First-principles data

compound; space group; case; method; remark; result
V₅C₂; P1̄; ISPIN = 1; DFT-r2SCAN; -; "density ρ 5.86 g/cc; atomisation energy per atom 5.93 eV/atom; DOS at the Fermi level 0.58 per eV per atom"
Cd₂HgTe₂Se; Cmc2₁; -; DFT-r2SCAN; -; optical dielectric constant calculated with r2SCAN 8.49
GaIrEr; Pnma; neutral missing gallium atom; DFT-r2SCAN; 4f moments left out; ΔM_tot per vacancy 0.00 Bohr magnetons
Zn2GeO4; P4122; (001) surface; DFT-r2SCAN; -; VBM depth below vacuum 6.21 eV
Ag₄Mg₄Ba₃; Immm; -; DFT-r2SCAN; -; "density ρ 4.96 g/cc; formation energy with respect to competing phases 20 meV/atom; atomisation energy per atom 2.42 eV/atom; DOS at the Fermi level 0.56 per eV per atom"
Ti₁₆Hf₁₆C₃₂O; Cm; ISPIN = 1; DFT-r2SCAN; -; atomic volume 11.3 A^3/atom
Al₂SiTe; I4̄2d; neutral missing tellurium atom; r²SCAN+rVV10; -; ΔM_tot per vacancy 0.00 Bohr magnetons
Sn₂Pd₃Ba(213̄1) slab; P6mm; -; DFT-r2SCAN; -; surface energy per unit area 0.79 J/m²
InBiTe₃; P2₁/m; hydrogen interstitial; the study of a defect (r²SCAN+rVV10, against HSE06's band edges); -; formation energy of the defect with the Fermi level at mid-gap, under growth conditions that favour it 1.15 eV
Ga₄CaO₇; C2/c; -; DFT-r2SCAN; -; net magnetization 0.00 μB per atom
Cu₉Mn₃Pr₂As₇(213̄1) slab; P6̄; -; RPBE; -; "RPBE adsorption energy of H -0.40 eV; RPBE adsorption energy of S -1.58 eV; RPBE adsorption energy difference E_ads(H) − E_ads(S) 1.18 eV"
BiTeO₄(312̄) slab; Cc; -; r²SCAN+rVV10; may be polar; surface energy per unit area 0.96 J/m²
MgBi₄O₉; P2/c; -; DFT-HSE06; -; theoretical band gap 2.38 eV
Au₆Rb₄Se₃S₂; P6̄2c; -; r²SCAN+rVV10; -; bulk modulus B0 21 GPa
Al4SnO7; Pmn21; interstitial Zn; the study of a defect (r²SCAN, against HSE06's band edges); -; "formation energy of the defect with the Fermi level at mid-gap, under growth conditions that favour it 1.49 eV; midgap interstitial formation energy E_form relative to the elemental phase 0.56 eV"
SrV4O8; C2/m; -; r²SCAN+U; the magnetic order is undecided; "maximum atomic magnetic moment μ_max 1.43 Bohr magnetons; magnetic polarization J 0.39 T; energy by which FM order is favored over the best competing order 0.0 meV per magnetic atom"
TiZr₂C₃(101̄2) slab; P3̄m1; -; DFT-r2SCAN; -; r2SCAN E_ads(NH₃, molecular) -0.85 eV
ZrB12; Fm-3m; (110) surface; DFT-r2SCAN; -; r2SCAN E_ads(N₂, molecular) -0.95 eV
Zr₃Y₄O₁₂; P1̄; -; DFT-HSE06; -; theoretical band gap 5.87 eV
W₄Ta₅(301) slab; I4/mmm; -; DFT-r2SCAN; -; surface energy per unit area 2.99 J/m²
Ba6La2Fe4O15; Cc; -; DFT-r2SCAN; -; formation energy per atom -2.68 eV/atom
CdAg₂SiSe₂S₂; C2; -; DFT-r2SCAN; -; net magnetization 0.00 μB per atom
TiPt₇Na₁₆H₁₆F₆₄; C2/m; -; DFT-r2SCAN; -; "density ρ 4.23 g/cc; formation energy with respect to competing phases 0 meV/atom; atomisation energy per atom 3.71 eV/atom"
Ti₅Si₄; P4₁2₁2; Nb as a dilute alloying solute; DFT-r2SCAN; -; "solution enthalpy ΔH_sol of niobium -1.08 eV; solution enthalpy ΔH_sol of Nb at the solid solubility limit -0.05 eV; volume change per Nb solute atom -0.3 Å³"
ZnCu₁₆La₇O₃₂(101̄) slab; P1; -; DFT-r2SCAN; -; surface energy per unit area 1.31 J/m²
CrZr₄₈Si₁₅; P1; -; DFT-r2SCAN; -; bulk modulus B0 114 GPa
FeMoTa₄; P4/mmm; -; DFT-r2SCAN; -; net magnetization 0.00 μB per atom
Zn₅Rb₂As₄; Cmcm; -; r²SCAN+rVV10; -; net magnetization 0.00 μB per atom
BiPd₅Se₂; I4/mmm; -; DFT-r2SCAN; -; "density ρ 9.41 g/cc; formation energy with respect to competing phases 39 meV/atom; DOS at the Fermi level 0.45 per eV per atom"
SnCu₂Tl₂Te₄; Fmm2; -; DFT-HSE06; -; theoretical band gap 0.79 eV
Pd₄As₃Se₅; R3; -; DFT-r2SCAN; -; net magnetization 0.00 μB per atom
Tl2Mo2TeO9; P21/c; -; r²SCAN+rVV10; -; "density ρ 6.43 g/cc; formation energy with respect to competing phases 28 meV/atom; atomisation energy per atom 4.87 eV/atom"